Computed values

Calculations on Sc4FeRuPd2 (P4/mmm) with SevenNet-0 (machine-learned potential) yield an excess enthalpy over a mechanical mixture of P4/mmm Sc2RuPd and P4/mmm Sc2FePd of 3.173 meV/atom.